Simulation summary

| Compound | Space group | Case | experimental value | Functional | Remark | Result |
|---|---|---|---|---|---|---|
| orthorhombic Ti2TaC3 | Immm | - | - | DFT (r2SCAN) | - | atomic volume 10.5 A^3/atom |
| SrHgS2 | R-3m | - | - | r2SCAN with spin-orbit coupling | - | relative weight of the Rashba component in the r2SCAN conduction-band-edge spin texture 0.00 %; valley splitting at the valence band maximum (r2SCAN) 0.000 meV |
| rhombohedral Al4C3 | - | - | formation enthalpy -209 kJ/mol (298 K) | hybrid DFT (HSE06) | - | enthalpy of formation -0.18 eV per atom |
| orthorhombic V8C6Br | Immm | spin-unpolarized | - | DFT (r2SCAN) | - | enthalpy of formation -0.29 eV per atom |
| tetragonal ZrGeTe | P4/nmm | - | - | DFT (LDA) | - | bulk elastic modulus 106 GPa |
| tetragonal Cd11Zn4PtTe16 | I-42m | - | - | HSEsol | - | atomic volume 31.7 A^3/atom |
| monoclinic NdVO3 | P2_1/m | - | - | r2SCAN+U | - | E_f(V_O) at the surface 5.59 eV |
| PrAg2Zn3 | P6/mmm | - | - | DFT (r2SCAN) | 4f levels left out | calculated band gap 0.00 eV |